First-principles data

Compound  Symmetry  Case  Theory  Remark  Result
V_As near the Al2O3/As-terminated In0.5Ga0.5As(001) interface  -  9.7 Å deep in In0.5Ga0.5As, measured from interface 1 (upper As-terminated (001) face of In0.5Ga0.5As against Al2O3), 2 Ga + 2 In neighbours  hybrid DFT (HSE06)  one site in one model; one charge is only metastable; not converged with the cell's size; this method missed its lab check  transition level above valence band of In0.5Ga0.5As (+1/-1) 0.71 eV; transition level below conduction band of In0.5Ga0.5As (+1/-1) -0.19 eV; transition level above valence band of amorphous Al2O3 (+1/-1) 4.77 eV; transition level below conduction band of amorphous Al2O3 (+1/-1) 0.67 eV; transition level above valence band of In0.5Ga0.5As (0/-1) 0.66 eV; transition level below conduction band of In0.5Ga0.5As (0/-1) -0.14 eV
c-indium sesquioxide  -  complex formed by an In vacancy and a W-for-In substitution (V(In)–W(In)), charge +1, spin 1/2, on the In site with 6 O at a mean 2.18 Å and the In site with 6 O at a mean 2.19 Å, about C1 symmetry, nucleus: In with 6 O at 2.15 to 2.20 Å, 4.51 Å from the atom with the most spin  r2SCAN on HSE06 geometries  this charge is never the stable one  quadrupole coupling eQVzz/h of ¹¹⁵In 136 MHz; net spin on the atom (in its Voronoi cell) 0.000 electrons
vapor-phase conversion of BBr3 and Al(CH3)2Cl into BBr2Cl and Al(CH3)2Br by exchange of ligands  -  -  transition-state theory with Eckart tunneling on ωB97M-V//ωB97X-D3(BJ)  not checked against measurements; overstated, as the saddle lies below the reactants  log10 of the reaction probability per collision (100 °C, high-pressure limit) -2.9; log10 of the reaction probability per collision (200 °C, high-pressure limit) -3.5; log10 of the reaction probability per collision (300 °C, high-pressure limit) -3.9; log10 of the reaction probability per collision (400 °C, high-pressure limit) -4.1
HfO2-on-SiO2 dielectric stack on the (001) surface of silicon  -  O vacancy (charge +2; 2.6 Å into the amorphous SiO2 from the SiO2/HfO2 interface nearest the channel's lower face; nearest its centre are Hf at 2.3 Å, O at 2.6 Å and O at 2.6 Å) in a stack  PBEsol on HSE06 geometries  atoms' shifts narrowly missed their lab check; one small model of the interface; includes a wider rearrangement of the stack; atoms move off their sites  initial-state Hf 4f binding-energy shift caused by the defect (one atom 2.3 Å from the defect's centre) 0.74 eV; initial-state O 1s binding-energy shift caused by the defect (one atom 2.6 Å from the defect's centre, the lower in value of 2 sorts there) 0.52 eV; initial-state O 1s binding-energy shift caused by the defect (one atom 2.6 Å from the defect's centre, the higher in value of 2 sorts there) 0.80 eV; initial-state O 1s binding-energy shift caused by the defect (one atom 2.7 Å from the defect's centre, the lower in value of 2 sorts there) 0.35 eV; initial-state O 1s binding-energy shift caused by the defect (one atom 2.7 Å from the defect's centre, the higher in value of 2 sorts there) 0.89 eV; initial-state O 1s binding-energy shift caused by the defect (one atom 3.0 Å from the defect's centre) 0.56 eV
the gas-phase ligand exchange Ti(CH3CH(CH3)O)4 + SiH2Cl2 → Ti(CH3CH(CH3)O)3Cl + SiH2ClOCH(CH3)2  -  -  PW6B95-D3(BJ)//ωB97X-D3(BJ)  not checked against measurements  reaction enthalpy at 298 K -42.5 kJ/mol
indium gallium zinc oxide  P2/m, no. 10  complex formed by a Zn vacancy and a W-for-In substitution (V(Zn)–W(In)), ordered-cation cell, In site, coordination number 6 (O), d_avg = 2.19 Å, M = 0 μB (q = +1), M = 1 μB (q = 0)  DD-r2SCAN  such values missed their lab check  emission width at 0 K (hole capture at charge 0) 0.46 eV
hexagonal gallium(III) nitride  -  complex formed by Li at an interstitial site and a Cd-for-Ga substitution (Li(i)–Cd(Ga)), charge 0, atom: N with 3 Ga at 1.93 to 1.95 Å, 1 Li at 1.95 Å and 1 Cd at 2.25 Å, 1.9 Å from the defect  DFT (r2SCAN)  -  Bader charge of N (ground state) -1.64 e; change in the Bader charge of N (from the perfect crystal) -0.03 e
gaseous GeCl3(OMe)  -  name: trichloro(methoxy)germane  binary-encounter-Bethe (BEB) theory on G0W0 levels//ωB97X-D3(BJ)  this method missed its lab check  peak total electron-impact ionization cross section 17.2 Å²